Simulation summary

a free-standing (201) film of 8 cation layers cut from antipolar orthorhombic (Pbca) ZrO2, indexed on a 10.1 × 5.3 × 5.1 Å cell, with 6 H2O taken up on each face per 75 Å² cell by one-shot HSE06 on r2SCAN+rVV10 orbitals and geometries (remark: not checked against measurements; some molecules are loosely bound and turn easily; sensitive to the arrangement of H; the k-mesh can miss a band edge) => depth of the bulk conduction band minimum below the mean vacuum level of the two faces 2.29 eV